First-principles data

1. Hf8C5 [R-3m], Ti substituting for Hf (3-fold site), 1 in 16: LDA (remark: doubtful: it includes the strain energy of another functional's geometry) substitution energy E<sub>sub</sub> 0.16 eV
2. Ga<sub>3</sub>PAsSb [P3m1, No. 156], silicon-on-gallium substitution (next to 1 As and 3 P), substitution level 1/12: PBE (remark: doubtful) substitution energy E<sub>sub</sub> 1.21 eV
3. PbSiGe<sub>2</sub> [P-4m2, No. 115], arsenic-on-germanium substitution, substitution level 1/16: PBEsol substitution energy E<sub>sub</sub> 0.22 eV
4. CsKAgScCl<sub>6</sub> [F-43m, No. 216], magnesium-on-silver substitution, substitution level 1/4: PBE substitution energy E<sub>sub</sub> -1.15 eV
5. ordered W<sub>0.5</sub>Mo<sub>0.5</sub>O<sub>2</sub>, ruthenium-on-molybdenum substitution in a sheet, substitution level 1/6: r2SCAN substitution energy E<sub>sub</sub> 4.76 eV
6. WMoS<sub>2</sub>Te<sub>2</sub> [P3m1, No. 156], bismuth-on-tungsten substitution, substitution level 1/4: vdW-DF-cx (remark: doubtful: it includes the strain energy of another functional's geometry) substitution energy E<sub>sub</sub> 3.70 eV
7. GaAl5As4Sb2 [P1], Ge substituting for Al (site 3 of 5), 1 in 10: PBE (remark: doubtful: it includes the strain energy of another functional's geometry) substitution energy E<sub>sub</sub> 1.52 eV
8. YRu<sub>2</sub>Si<sub>2</sub> [I4/mmm, No. 139], germanium-on-silicon substitution, substitution level 1/10: rev-vdW-DF2 (remark: doubtful: it includes the strain energy of another functional's geometry) substitution energy E<sub>sub</sub> 0.74 eV